We ran DFT (r2SCAN) on ZrPt₃ (P6₃/mmc, hexagonal) and found that its density ρ is 17.25 g/cm3, its energy above the lowest-energy combination of other phases is -135 meV atom⁻¹, its atomization energy per atom is 6.80 eV per atom and its DOS(EF) is 0.14 per eV per atom.
We ran DFT (r2SCAN) on NaZr3O2N2 (R-3m) and found that its density ρ is 6.08 g/cm3, its energy above the lowest-energy combination of other phases is 43 meV atom⁻¹, its atomization energy per atom is 6.53 eV per atom and its DOS(EF) is 0.31 per eV per atom.
When Sc₄Ru₄Ga (I4mm, tetragonal) is calculated with DFT (r2SCAN), the density ρ is 7.43 g/cm3, the energy above the lowest-energy combination of other phases is -17 meV atom⁻¹, the atomization energy per atom is 5.53 eV per atom and the DOS(EF) is 0.39 per eV per atom.
When AgSnF₆ (P1̄, triclinic) is calculated with r2SCAN+rVV10, the density ρ is 5.10 g/cm3, the energy above the lowest-energy combination of other phases is -24 meV atom⁻¹ and the atomization energy per atom is 3.69 eV per atom.
When SrNi (P6₃/mmc, hexagonal) is calculated with r2SCAN+rVV10, the density ρ is 4.32 g/cm3, the energy above the lowest-energy combination of other phases is 8 meV atom⁻¹, the atomization energy per atom is 3.44 eV per atom and the DOS(EF) is 0.45 per eV per atom.
When Zr₄Zn₁₂H (C2/m, monoclinic) is calculated with DFT (r2SCAN), the density ρ is 7.38 g/cm3, the atomization energy per atom is 2.80 eV per atom and the DOS(EF) is 0.332 per eV per atom.
We ran r2SCAN+D4 on HfMo₆S₁₄Cl₁₂ (P3̄m1, trigonal) and found that its density ρ is 3.40 g/cm3 and its energy above the lowest-energy combination of other phases is -2 meV atom⁻¹.
As measured, MnAs (P63/mmc) has a density of 6.18 g/cm³. When α-manganese arsenide (P6₃/mmc, hexagonal) is calculated with DFT (r2SCAN), the density ρ is 6.22 g/cm3, the energy above the lowest-energy combination of other phases is -66 meV atom⁻¹, the atomization energy per atom is 3.50 eV per atom and the DOS(EF) is 0.40 per eV per atom.
We ran DFT (r2SCAN) on Ni₃In₂Sn (P6/mmm, hexagonal) and found that its density ρ is 8.55 g/cm3, its energy above the lowest-energy combination of other phases is 21 meV atom⁻¹, its atomization energy per atom is 3.89 eV per atom and its DOS(EF) is 0.59 per eV per atom.
We ran DFT (r2SCAN) on Nb₁₁VB₂₃H (P1, triclinic) and found that its density ρ is 6.70 g/cm3 and its DOS(EF) is 0.295 per eV per atom.
When Na₂TlInSeS₃ (R3m, rhombohedral) is calculated with DFT (r2SCAN), the density ρ is 5.02 g/cm3, the energy above the lowest-energy combination of other phases is 27 meV atom⁻¹ and the atomization energy per atom is 3.13 eV per atom.
When orthorhombic zinc tantalate is calculated with DFT (r2SCAN), the density ρ is 8.50 g/cm3, the energy above the lowest-energy combination of other phases is 21 meV atom⁻¹ and the atomization energy per atom is 6.60 eV per atom.
When Li₂VCl₆ (R3̄, rhombohedral) is calculated with r2SCAN+rVV10, the density ρ is 2.50 g/cm3, the energy above the lowest-energy combination of other phases is 0 meV atom⁻¹ and the atomization energy per atom is 3.54 eV per atom.
When Al2GeTe (I-42d) is calculated with r2SCAN+rVV10, the density ρ is 3.98 g/cm3, the energy above the lowest-energy combination of other phases is -1 meV atom⁻¹ and the atomization energy per atom is 3.76 eV per atom.
We ran DFT (r2SCAN) on Tl₂GeO₃ (P2₁/c, monoclinic) and found that its density ρ is 7.79 g/cm3, its energy above the lowest-energy combination of other phases is 26 meV atom⁻¹ and its atomization energy per atom is 4.08 eV per atom.
We ran DFT (r2SCAN) on HfPt₅Sn (P4/mmm, tetragonal) and found that its density ρ is 17.29 g/cm3, its energy above the lowest-energy combination of other phases is 4 meV atom⁻¹, its atomization energy per atom is 6.29 eV per atom and its DOS(EF) is 0.10 per eV per atom.
When KLi9Ba17Sc9Si18 (Pmm2) is calculated with r2SCAN+rVV10, the density ρ is 3.70 g/cm3, the energy above the lowest-energy combination of other phases is 22 meV atom⁻¹, the atomization energy per atom is 3.82 eV per atom and the DOS(EF) is 0.31 per eV per atom.
When Al₇Zr₁₈N₁₂ (Pmma, orthorhombic) is calculated with DFT (PBEsol), the density ρ is 6.26 g/cm3, the energy above the lowest-energy combination of other phases is 14 meV atom⁻¹ and the DOS(EF) is 0.22 per eV per atom.
We ran DFT (r2SCAN) on Ca2RuO4 (Pbca) and found that its density ρ is 4.56 g/cm3, its energy above the lowest-energy combination of other phases is 21 meV atom⁻¹ and its atomization energy per atom is 5.50 eV per atom.
We ran r2SCAN+rVV10 on Ba₂Ac₃O₂N₃ (I4/mmm, tetragonal) (ISPIN = 1) and found that its density ρ is 8.15 g/cm3 and its atomization energy per atom is 5.54 eV per atom.
When Sc2HfIr (Cmcm) is calculated with DFT (r2SCAN), the density ρ is 9.14 g/cm3, the energy above the lowest-energy combination of other phases is 109 meV atom⁻¹, the atomization energy per atom is 5.97 eV per atom and the DOS(EF) is 0.79 per eV per atom.
We ran r2SCAN+rVV10 on RbSbTe₂ (I4̄m2, tetragonal) and found that its density ρ is 5.07 g/cm3, its energy above the lowest-energy combination of other phases is 39 meV atom⁻¹ and its atomization energy per atom is 2.73 eV per atom.
When LaMo6S8 (R-3) is calculated with DFT (r2SCAN), the density ρ is 5.71 g/cm3, the energy above the lowest-energy combination of other phases is -62 meV atom⁻¹, the atomization energy per atom is 5.21 eV per atom and the DOS(EF) is 0.46 per eV per atom.
We ran r2SCAN+rVV10 on SrLaInSeS₃ (Pnma, orthorhombic) and found that its density ρ is 4.92 g/cm3 and its atomization energy per atom is 4.83 eV per atom.
We ran DFT (r2SCAN) on ScInS₂ (C2/c, monoclinic) and found that its density ρ is 3.99 g/cm3, its energy above the lowest-energy combination of other phases is 35 meV atom⁻¹ and its atomization energy per atom is 4.60 eV per atom.
Measurements on Na2MoO4 (Fd-3m) find a density of 3.6 g/cm³ (cubic, H1_1 type). We ran DFT (r2SCAN) on alpha-sodium molybdate and found that its density ρ is 3.67 g/cm3, its energy above the lowest-energy combination of other phases is -103 meV atom⁻¹ and its atomization energy per atom is 4.97 eV per atom.
We ran DFT (r2SCAN) on AlVO4 (P3121) and found that its density ρ is 2.53 g/cm3, its energy above the lowest-energy combination of other phases is 32 meV atom⁻¹ and its atomization energy per atom is 6.10 eV per atom.
When LiNd₃CuTa(Te₂O₆)(SO₄)₄(TeO₃)₂ (P1, triclinic) is calculated with r2SCAN+U, the density ρ is 5.11 g/cm3.
When Sr₂CuH₅ (Ama2, orthorhombic) is calculated with r2SCAN+rVV10, the density ρ is 3.75 g/cm3 and the atomization energy per atom is 3.00 eV per atom.
When Ba₆Mg₂₃ (Fm3̄m, cubic) is calculated with DFT (PBEsol), the density ρ is 2.69 g/cm3, the energy above the lowest-energy combination of other phases is -2 meV atom⁻¹ and the DOS(EF) is 0.71 per eV per atom.
When Cr₃Ru₂CdGe (P4/nmm, tetragonal) is calculated with DFT (r2SCAN), the density ρ is 8.68 g/cm3, the energy above the lowest-energy combination of other phases is 217 meV atom⁻¹, the atomization energy per atom is 3.96 eV per atom and the DOS(EF) is 0.62 per eV per atom.
When Na2Hf8(CN2)5N8 (R-3m) is calculated with DFT (r2SCAN), the density ρ is 7.24 g/cm3, the energy above the lowest-energy combination of other phases is 34 meV atom⁻¹ and the atomization energy per atom is 6.55 eV per atom.